Calculated properties

Formula; Case; Method; Remark; Energy to split into adsorbed clusters of 4 and 2 atoms [eV]
Ti_6 adsorbed on TMS-functionalized α-cristobalite SiO₂(101) (2.4 O-TMS and 2.4 OH groups per nm²); most stable structure located, not reacted with the substrate; r2SCAN+rVV10; "this method missed its lab check; may include a change of the surface itself; an atom lies within the surface; includes a change of depth between the clusters; a much lower form may have been missed; rests on an intact structure that is metastable against reacting with the surface; the program warned about an electronic state; the flat form may be barely stable, or a saddle; the heaped form may be barely stable, or a saddle; the flat form isn't level"; 1.58